Computed values

rev-vdW-DF2 on r2SCAN+rVV10 geometries predicts that one N2 molecule in a-Zr2Al2O7 (remark: not checked against measurements; a learned potential made the glass; for the intact gas, which may also react with the glass; in some cells the gas is partly an ion, which semilocal DFT favours, or one of the path's saddles is unconfirmed, so the barrier may be too low, or a lower path may be missing, or the barrier is only a lower bound for its path) has a barrier to permeation (highest point of the easiest path through the glass, relative to the free gas, median over 5 cells) of 4.89 eV and a barrier to diffusion (highest point of the easiest path through the glass, relative to the lowest site, median over 5 cells) of 3.62 eV. PBE0-D3(BJ) on r2SCAN+rVV10 geometries gives one He atom in amorphous GeSe2 (at one cell's bottleneck, centred 2.46 Å from the nearest atom of the undisturbed glass, closest contact He to Se 2.82 Å) (remark: not checked against measurements; a learned potential made the glass) a barrier to permeation (highest point of the easiest path through the glass, relative to the free gas) of 0.18 eV and a barrier to diffusion (highest point of the easiest path through the glass, relative to the lowest site) of 0.21 eV. r2SCAN on r2SCAN+rVV10 geometries predicts that one Ar atom in amorphous CaMgSi2O6 (at one cell's bottleneck, in a ring of 1 Ca, 2 Mg, 3 Si and 6 O atoms, centred 1.97 Å from the nearest atom of the undisturbed glass, closest contact Ar to O 2.52 Å) (remark: not checked against measurements; a learned potential made the glass; bonds of the glass change) has a barrier to permeation (highest point of the easiest path through the glass, relative to the free gas) of 2.66 eV and a barrier to diffusion (highest point of the easiest path through the glass, relative to the lowest site) of 2.61 eV. PBE0-D3(BJ) on r2SCAN+rVV10 geometries gives one Ar atom in a-LaAlO3 (at one cell's bottleneck, in a ring of 1 Al, 4 La and 5 O atoms, centred 1.65 Å from the nearest atom of the undisturbed glass, closest contact Ar to O 2.60 Å) (remark: not checked against measurements; a learned potential made the glass; bonds of the glass change) a barrier to permeation (highest point of the easiest path through the glass, relative to the free gas) of 2.49 eV and a barrier to diffusion (highest point of the easiest path through the glass, relative to the lowest site) of 1.69 eV.